Calculated properties

substitutional W_Si at the coincidence-site interface of C54-structure TiSi2(001) with a graphene bilayer, solute coverage 1 atom/0.59 nm², coincidence of 1:4 surface cells, twist angle 0.1°, in-plane strain in graphene of -2.8% and -3.4%, axes ordered a < b < c by RPBE+D4 (remark: the same calculation in r2SCAN missed its lab check; an idealized interface, with no sites tried inside the graphene; may depend strongly on the coverage; the fracture surfaces are metastable) → Rice-Wang change in cleavage work per impurity atom (negative when embrittling), impurity left on the TiSi2 side of the cleaved interface -0.20 eV
W substituting for Si at the (114)[1-10] symmetric tilt grain boundary in C11b MoSi2, one solute atom per 0.81 nm² by RPBE (remark: not checked against measurements; the fracture surfaces are metastable) → change in Griffith work of interfacial separation per solute atom (Rice-Wang, negative if embrittling), solute at the energetically preferred site on either fracture surface 0.51 eV
Al-substituting W at the [001] symmetric tilt Σ5 (210) grain boundary in CsCl-type RuAl, area per solute atom of 1.19 nm² by PBEsol (remark: not checked against measurements) → change in Griffith work of interfacial separation per solute atom (Rice-Wang, negative if embrittling), solute at the energetically preferred site on either fracture surface 0.09 eV
Sn at the Mo(110)/bcc Ta(110) coincidence interface, one solute per 0.63 nm² of interface, lattice-matched at 9:8 surface cells with a 19.5° twist, mismatch strain of 1.1% and 1.1% taken up by Ta by RPBE (remark: the same calculation in r2SCAN missed its lab check; an idealized interface, with no sites tried inside the Ta; an atom of the conductor has entered the other material) → free-surface minus interface segregation energy per solute atom (Rice-Wang, negative = embrittling), with the solute on the Ta fracture surface -2.49 eV
Mg-doped Σ9 (114)[1-10] symmetric tilt grain boundary of fcc Ir, area per solute atom of 1.25 nm² by RPBE (remark: only its sign in r2SCAN was checked against measurements; the parted cell's thin grains changed as it relaxed) → Rice-Wang change in work of separation per solute atom, solute left in its as-cleaved position (negative if embrittling) 0.06 eV
Co substituting for Mo at the coincidence interface of tetragonal MoSi2(110) with Si-terminated 3C-SiC(111), one solute atom per 0.71 nm², matched at 4:9 surface cells, rotated by 0.1°, SiC strained by -2% and -2.3% by r2SCAN (remark: this method missed its lab check; an idealized interface, with no sites tried inside the SiC; includes a transfer of charge that parted faces wouldn't have) → Rice-Wang change in cleavage work per impurity atom (negative when embrittling), impurity left on the SiC side of the cleaved interface 2.06 eV, areal change in work of separation caused by the solute (negative if embrittling), solute on the SiC fracture surface 0.47 J/m²
Ge impurity in the Σ5 (001) twist GB of fcc Cu, area per solute atom of 0.64 nm² by r2SCAN (remark: only its sign was checked against measurements) → change in Griffith work of interfacial separation per solute atom (Rice-Wang, negative if embrittling), solute at the energetically preferred site on either fracture surface -0.47 eV, W_sep(segregated) − W_sep(clean), solute at the lowest-energy site on either fracture surface -0.12 J/m²
Nb segregant at the Ti-terminated Ru(0001)/TiN(111) coincidence interface, Γ = 1/1.01 atoms/nm², 16:13 interface supercell, twisted by 13.9°, TiN lattice strained 0.3% and 0.3% by RPBE (remark: the same calculation in r2SCAN missed its lab check; an idealized interface, with no sites tried inside the TiN; the conductor would break within itself first) → free-surface minus interface segregation energy per solute atom (Rice-Wang, negative = embrittling), with the solute on the Ru fracture surface -0.28 eV